{"formula": "Ni2Fe4GeSi", "sg": "P-4m2", "xc": "r2SCAN meta-GGA", "Fe–Fe nearest-neighbor distance [angstrom]": 2.44, "shortest Fe–Ni distance [angstrom]": 2.44, "shortest Ni–Si distance [angstrom]": 2.44, "shortest Fe–Ge distance [angstrom]": 2.47}
{"formula": "Ba4TiP4", "sg": "P42/nmc", "xc": "r2SCAN+rVV10", "5p orbital population per Ba atom (occupied states)": 6.0, "band center ε_5p − E_VBM of occupied Ba states [eV]": -13.13, "3d orbital population per Ti atom (occupied states)": 2.8, "band center ε_3d − E_VBM of occupied Ti states [eV]": -1.64, "3p orbital population per P atom (occupied states)": 4.6, "band center ε_3p − E_VBM of occupied P states [eV]": -1.38}
{"formula": "Al2GaZnCa", "sg": "I4mm", "xc": "r2SCAN meta-GGA", "R(450 nm) [%]": 58, "R(550 nm) [%]": 60, "R(633 nm) [%]": 55, "R(650 nm) [%]": 54}
{"formula": "YCrSb3", "sg": "Pbcm", "xc": "r2SCAN meta-GGA", "shortest Cr–Sb distance [angstrom]": 2.73, "Sb–Sb nearest-neighbor distance [angstrom]": 3.04, "shortest Y–Sb distance [angstrom]": 3.22}
{"formula": "Pd4Yb3", "sg": "R-3", "xc": "r2SCAN meta-GGA", "magnitude of the spin contribution to the ytterbium magnetic moment in the presence of SOC [μB]": 0.27, "total ms (with SOC) [μB per formula unit]": 0.79}
{"formula": "Zn3Sr3Si", "sg": "C2/m", "xc": "r2SCAN meta-GGA", "R(450 nm) [%]": 45, "R(550 nm) [%]": 43, "R(633 nm) [%]": 47, "R(650 nm) [%]": 47}
{"formula": "Pd2AuBi", "sg": "Fm-3m", "xc": "r2SCAN meta-GGA", "DOS at EF [per eV per atom]": 0.33}
{"formula": "Cr2Ti2O7", "sg": "C2/m", "xc": "r2SCAN+U", "atomic volume [Å^3/atom]": 12.1}
{"formula": "Sc3CoGa3Sn2", "sg": "P-62m", "xc": "r2SCAN meta-GGA", "ratio of absorption cross-section to particle volume for a small sphere suspended in water at wavelengths of 400 to 700 nm [μm²/μm³]": 8.8, "ratio of absorption cross-section to particle volume for a small sphere suspended in water at wavelengths of 700 to 1350 nm [μm²/μm³]": 3.5}
{"formula": "Pa2K3RbSe6", "sg": "C2/m", "xc": "r2SCAN+rVV10", "electron band mass [mₑ]": 16.00}
{"formula": "ScAgSb2", "sg": "P4/nmm", "xc": "r2SCAN meta-GGA", "5p orbital population per Sb atom (occupied states)": 3.7, "Sb 5p-band center vs. EF (occupied states) [eV]": -3.11}
{"formula": "Ni5SbTe2", "sg": "I4/mmm", "xc": "r2SCAN+rVV10", "ratio of absorption cross-section to particle volume for a small sphere suspended in water at wavelengths of 400 to 700 nm [μm²/μm³]": 26, "ratio of absorption cross-section to particle volume for a small sphere suspended in water at wavelengths of 700 to 1350 nm [μm²/μm³]": 4.8}